DFT results

Q: What does HSE06 on r2SCAN geometries give for a Zn atom (bonded to 5 O at 1.95 to 2.43 Å) in amorphous InGaZnO4 (cooled at 270 K/ps) (defect-free, quenched sample 4) (remark: such values missed their lab check; a learned potential made the glass)?
A: The ⁶⁷Zn quadrupole coupling constant (C_Q) is -22.4 MHz.